DFT results

Cp adsorbed on Hf/N-terminated HfN(100) by rev-vdW-DF2 (remark: the program warned about an electronic state) → shortest bond from adsorbate C to surface Hf 2.76 Å, longest C-C bond length within the adsorbate 1.43 Å
ZrCp(NMe2)3 adsorbed on bare monoclinic HfO2(-111), adsorbed without dissociation, 0.76/nm² by r²SCAN+rVV10 → shortest bond from adsorbate C to surface Hf 2.81 Å, shortest bond from adsorbate Zr to surface O 2.20 Å, shortest bond from adsorbate N to surface Hf 2.29 Å, shortest bond from adsorbate H to surface Hf 2.31 Å, largest change in Zr-N bond length on adsorption 0.294 Å, largest change in Zr-C bond length on adsorption 0.046 Å